Q: What does HISS give for a Ga dangling bond (backed by three N) with added Br near the interface of SiO2 on the polar faces of GaN (0.7 Å into the GaN from interface 1, the Ga face, (0001), of GaN against SiO2) (remark: one site in one model; a metastable level in HSE06; a lower structure may be missing; the passivant also bonds to other atoms; the passivant doesn't stay bonded at the defect; the defect moves or rebonds away from this site; a nearby site is lower; a lower state of another sort isn't counted; the same calculation in HSE06 missed its lab check)?
A: The +1/0 CTL relative to the GaN VBM is 0.84 eV.

Q: What does harmonic transition-state theory on RPBE//rev-vdW-DF2 give for the reaction Ni(CO)4* → Ni(CO)3* + CO* on Ni/Si-terminated NiSi(111) precovered with 7.8 Ni per nm² (1.16 nm² cell) (remark: the saddle is mainly another motion than the bond's breaking; may be too fast, as any rise to the separated fragments isn't counted)?
A: The log10 of the reaction probability per gas-surface collision at 300 °C is 0.0.